With optPBE-vdW, we obtain for chalcopyrite ZnSnAs2 (I-42d) (-0.5% biaxial strain in the (001) plane) a lowest optical phonon at the zone centre (negative if imaginary) of 59.04 cm⁻¹.
Calculations on Mg3Zn2Te5 (I-4m2) with PET-OMat-S (machine-learned potential) yield a lowest optical phonon at the zone centre (negative if imaginary) of 33.20 cm⁻¹.
With rVV10, we obtain for TeOF2 (P1, #1) a lowest optical phonon at the zone centre (negative if imaginary) of 131.0 cm⁻¹.
Calculations on Al2B2P3Sb (R3m, #160) with GGA-PBEsol yield a lowest optical phonon at the zone centre (negative if imaginary) of 74.83 cm⁻¹, a mean lattice thermal conductivity at 300 K of 28.41 W/(m K), a lattice thermal conductivity across the c axis at 300 K of 35.65 W/(m K) and a mean lattice thermal conductivity at 300 K with a single isotope of each element of 28.86 W/(m K).
With r²SCAN, we obtain for ordered In0.2Ga0.6Al0.2As0.4Sb0.6 (Cm, #8) (at 4.5 GPa) a lowest optical phonon at the zone centre (negative if imaginary) of 36.47 cm⁻¹.
With GGA-PBEsol, we obtain for Al4CO4 (Cmc21) a lowest optical phonon at the zone centre (negative if imaginary) of 150.5 cm⁻¹, a mean electronic relative permittivity of 3.359 and a long-wavelength refractive index (mean over directions) of 1.833. Experiment gives Al4CO4 (orthorhombic) a refractive index of 1.985 (at 589 nm, least principal value).
With HSE, we obtain for ordered Mg0.4Zn0.6 (R-3m, #166) a lowest optical phonon at the zone centre (negative if imaginary) of 54.10 cm⁻¹.
Calculations on Hf3CO2 (Immm) with CHGNet 0.3.0 (machine-learned potential) yield a lowest optical phonon at the zone centre (negative if imaginary) of -74.98 cm⁻¹.
Calculations on GaB3As2PSb (Cm) with DFT-LDA yield a lowest optical phonon at the zone centre (negative if imaginary) of 118.6 cm⁻¹.
Calculations on intermetallic Ta2WCo (Fm-3m, #225) with HSE yield a lowest optical phonon at the zone centre (negative if imaginary) of 147.0 cm⁻¹.
Calculations on SrLaPd2 (P4/mmm) with PET-MAD-S 1.6 (machine-learned potential) yield a lowest optical phonon at the zone centre (negative if imaginary) of 50.45 cm⁻¹.
With GGA-PBEsol, we obtain for Cs2LiInCl6 (cesium lithium indium chloride) (P-3m1, #164) a lowest optical phonon at the zone centre (negative if imaginary) of 32.97 cm⁻¹.
Calculations on GaAl3N4 (C2/m) (-2% biaxial strain in the (001) plane) with r²SCAN yield a lowest optical phonon at the zone centre (negative if imaginary) of 226.5 cm⁻¹, a mean lattice thermal conductivity at 300 K of 32.02 W/(m K) and a mean lattice thermal conductivity at 300 K with a single isotope of each element of 32.30 W/(m K).
Calculations on YScIn2N4 (yttrium scandium indium nitride) (P4mm, #99) with HISS yield a lowest optical phonon at the zone centre (negative if imaginary) of 112.4 cm⁻¹.
Calculations on SrAuAs (strontium gold arsenide) (P-6m2, #187) (on the lattice of SrAuP) with r²SCAN yield a lowest optical phonon at the zone centre (negative if imaginary) of 48.18 cm⁻¹.
With r²SCAN, we obtain for ordered Mg0.2Cd0.4Zn0.4Se (R3m, #160) a lowest optical phonon at the zone centre (negative if imaginary) of 27.29 cm⁻¹, a mean lattice thermal conductivity at 300 K of 5.214 W/(m K), a lattice thermal conductivity across the c axis at 300 K of 6.075 W/(m K) and a mean lattice thermal conductivity at 300 K with a single isotope of each element of 5.381 W/(m K).